- low-density amorphous structure of InGaZnO4 at 4.75 grams per cubic centimetre, O atom (neighbours Ga at 1.82 Å (which has 4 O), In at 2.09 Å (4 O), In at 2.13 Å (3 O); 3.35 Å from the defect) at an O vacancy holding one H (charge -1; as H on metal; the missing O was bonded to 1 In, 1 Ga and 1 Zn; nearest metals In at 2.0 Å, Zn at 2.0 Å, Ga at 2.0 Å, Ga at 3.0 Å and Zn at 3.7 Å): HSE06 on r2SCAN geometries (remark: such values missed their lab check; a learned potential made the glass; it may ionize in a larger cell; metals trap two of the electrons, and in HSE06 such forms are almost never as stable as charge +1) ¹⁷O quadrupolar coupling constant C_Q 4.35 MHz, η (EFG) 0.36